DFT results

Q: What does rev-vdW-DF2 give for the transition state for diffusion of S into the Si/Ti-terminated TiSi(210) surface (axes b < c < a, 1.0 S atoms/nm², between its most stable site up to 2.15 Å deep and that 2.15 to 4.3 Å deep) (remark: the saddle leads to a state with a displaced host atom)?
A: The lower of the two S vibrational frequencies perpendicular to the path (host atoms fixed) is 354 cm⁻¹ and the vibrational wavenumber of S in the frozen host (upper of two modes normal to the path) is 462 cm⁻¹.